Computed values

| Compound | Space group | System | Method | Remark | Defect formation energy [eV] |
|---|---|---|---|---|---|
| monoclinic YSc3In2N6 | P2/m | neutral vacant scandium site (site 1 of 2), 24-atom cell, chemical potentials of the pure elements | DFT-HSE06 | doubtful: it includes the strain energy of another functional's geometry | 11.07 |
| orthorhombic Na2NiVF7 | Imma | neutral vacant vanadium site, 44-atom cell, chemical potentials of the pure elements | r²SCAN+rVV10 | not the ground state | 9.07 |